First-principles data

adsorbate-free amorphous Al$_2$O$_3$, etch step Cl2(g) → Cl (on 1 Al) + Cl (on 1 O), with the surface's Al-O formed (Cl2 breaking its Cl-Cl bond), computational cell spanning 1.11 nm² in the surface plane by r2SCAN+rVV10 (remark: one patch of a glass that a learned potential made; charges from the smooth valence density) -> AIM atomic charge of the reacting O at the TS geometry -1.18 e, AIM atomic charge of the reacting Al at the TS geometry 2.48 e
reaction AlH3(N(CH3)3)* → AlH3* + N(CH3)3* on Al/Sc-terminated Al3Sc(111) precovered with 2.5 Me-amd per nm², 2.03 nm² cell, Me-amd: N,N'-dimethylacetamidinate by r2SCAN+rVV10//rev-vdW-DF2 (remark: the same calculation in rev-vdW-DF2 missed its lab check on clean surfaces' barriers; the layer rearranges into a higher form than its reference, and a lower one may exist; it may split as it lands; only an estimate, as no saddle converged) -> activation energy from the adsorbed reactant 0.59 eV
initially bare Ge(100), with buckled dimers (p(2×2)), after adsorbing 4.7 I per nm², removal of one surface atom as GeI2(g), 1.28 nm² cell by HSE06//r2SCAN+rVV10 (remark: not checked against measurements; an upper bound) -> lowest-energy removal cost among the sites examined, any ligands taken off the surface 3.19 eV
gas-phase conversion of TiF$_4$ to Ti(PH$_2$)F$_3$ via protonolysis by PH$_3$ with release of HF by transition-state theory with Eckart tunneling on PBE0-D3(BJ)//ωB97X-D3(BJ) (remark: the same calculation in ωB97M-V missed its lab check on rates) -> log10 of the high-pressure-limit rate constant (cm³ molecule⁻¹ s⁻¹) at 100 °C -33.9, log10 of the high-pressure-limit rate constant (cm³ molecule⁻¹ s⁻¹) at 200 °C -29.4, log10 of the high-pressure-limit rate constant (cm³ molecule⁻¹ s⁻¹) at 300 °C -26.5, log10 of the high-pressure-limit rate constant (cm³ molecule⁻¹ s⁻¹) at 400 °C -24.4
H-passivated InN(0001), except at the reaction site, reaction SiH3* + H* → SiH4(g) (recombinative desorption) at two neighbouring top atoms (In-SiH3 and In-H), three-quarters of the surface atoms H-terminated, A = 1.30 nm² per cell by RPBE//r2SCAN+rVV10 (remark: r2SCAN+rVV10 missed its lab check on barriers) -> overall activation energy, largest rise from any state to a later one, with desorption included 1.21 eV
atomic H adsorbed on Al-terminated θ-CuAl2(001) precovered with 2.2 hfac per nm², 1.83 nm² cell, hfac: hexafluoroacetylacetonate by RPBE//rev-vdW-DF2 (remark: the same calculation in rev-vdW-DF2 missed its lab check on clean surfaces; the layer rearranges into a lower form than its reference; the search may have missed a lower arrangement of the layer) -> reaction energy of formation from gaseous H$_2$ -0.03 eV
MoCl5 adsorbed on fluorinated wurtzite ZnO(10-10), with 11.9 F per nm², coverage 0.75 per nm², reacted: split into MoCl4 (on O and Zn) and Cl (on Zn), 1 Mo-Cl bond opened by RPBE-D3//r2SCAN+rVV10 (remark: not checked against measurements; the surface is metastable, as it has a lower form; other products may be lower) -> reactive adsorption energy from the gas (negative if exothermic) -2.13 eV
Pca2_1 Hf$_{0.5}$Zr$_{0.5}$O$_2$(001) ferroelectric capacitor with TiN(110) top and bottom electrodes in short circuit, 8 cation layers, ordered alloy, rock-salt TiN strained to match the film, abrupt interfaces, single domain, polarization referenced to cubic fluorite by PBEsol with a finer k-mesh on r2SCAN+rVV10 geometries (remark: the same calculation in HSE06 missed its lab check) -> n-type SBH (polarization into the interface) 0.50 eV